Formula; Space group; Case; Functional; Remark; Result; expt.
CuAu-ordered CuInS2; -; substitutional Pt on the Cu site, 1 in 8; hybrid DFT (HSE06); -; "calculated largest energy gap near the Fermi level 1.569 eV; calculated energy separation between the highest filled and lowest empty states 0.000 eV"; undoped CuInS2 (chalcopyrite, I-42d): band gap 1.53 eV
La2Ni4AuSb3; P-4m2, no. 115; -; r²SCAN+rVV10; -; density of electronic states g(E) within roughly 0.4 eV on either side of the Fermi level 0.543 states/eV per atom; -
Ca2Ir3O8; R-3m, no. 166; neutral Ir vacancy, 26-atom cell, from the pure elements; optB88-vdW; doubtful: it includes the strain energy of another functional's geometry; energy of formation 2.81 eV; -
Ti2TaSi6; C222, no. 21; (001) slab, 6.5 Å film; optB86b-vdW; -; calculated energy band gap 0.00 eV; -
Zn2SnSiAs4; I-42m, no. 121; neutral Si interstitial, 32-atom cell; CAM-B3LYP; doubtful: the cell, or its vacuum, may be too small for this result; calculated energy separation between the highest filled and lowest empty states 0.000 eV; -
LiCaAs; -; thin film exposing the (001) face, about 8 Å thick, with Sr for the outermost Ca; SOGGA; -; valence band maximum below the vacuum level 2.10 eV; -
Cd2BiSbO6; R3, no. 146; -; DFT (PBEsol); -; "transverse wave speed c_T in a polycrystalline solid 2.205 km/s; Debye characteristic temperature from elastic data 309.1 K"; -
Cr3N2; R-3c, no. 167; (0001) slab, 7.1 Å film; vdW-DF-C09; -; work function 5.71 eV; -
In3Ga2Sn2; C2/m, no. 12; (100) slab, 5.1 Å film; r²SCAN+SOC; -; γ_surf 0.37 J m⁻²; -
Zn8SSe7; P3m1, no. 156; neutral Zn vacancy (site 3 of 8), 48-atom cell; DFT (PBEsol); doubtful: the moment doesn't fit the electron count, so bands are partly filled on this k-mesh; "total spin magnetic moment of the cell 0.632 Bohr magnetons; maximum atom-resolved spin moment 0.079 Bohr magnetons"; -
Sr8RhAu2; C2/m, no. 12; -; rev-vdW-DF2; doubtful: it includes the strain energy of another functional's geometry; formation energy per atom -0.38 eV atom⁻¹; -
Hf4ZrC5; I4/m, no. 87; (110) slab, 5.2 Å film; DFT (r2SCAN); -; density of electronic states g(E) within roughly 0.2 eV on either side of the Fermi level 0.106 states/eV per atom; -
CsPb2F5; I4/mmm, no. 139; -; DFT (r2SCAN); -; electron effective mass 0.43 mₑ; -
Sc2InN; Cmcm; (001) surface, 6.7 Å film; r²SCAN+D3(BJ)-ATM; -; work function 3.38 eV; -
Sc3PtZn3Si2; P-62m; (10-10) surface, 16.9 Å film; DFT (r2SCAN); -; work function 3.35 eV; -
TiCuSn4; P4/mcc, no. 124; substitutional Nb on the Ti site, 1 in 4; DFT (r2SCAN); -; density of electronic states g(E) within roughly 0.4 eV on either side of the Fermi level 0.565 states/eV per atom; -